DFT results

r2SCAN+U run on Na5LiCo2(CO3)2(PO4)2 [No. 1] finished: E_hull = 12 meV per atom, density = 3.11 g cm⁻³
DFT-r2SCAN run on BaSrPtAg [No. 38] finished: real relative permittivity (n² − k²) at 633 nm = -0.46, Im(ε) at 633 nm = 9.8
r2SCAN+U+rVV10 run on CrIrI6 [No. 5] finished: in-plane effective mass of holes = 3.1 mₑ, density of states effective mass of holes = 1.8 mₑ, 300 K effective density of valence-band states NV = 6.2e+19 cm⁻³, ΔE to next VB (same spin) = 0.14 eV, energy separation between the spin-up and spin-down valence-band maxima = 0.04 eV
DFT-r2SCAN run on Cr2CAs [R-3m] finished: elastic stiffness constant C11 = 280 GPa, elastic stiffness constant C12 = 127 GPa, elastic stiffness constant C13 = 107 GPa, elastic stiffness constant C33 = 267 GPa, elastic stiffness constant C44 = 113 GPa, elastic stiffness constant C14 = 15.0 GPa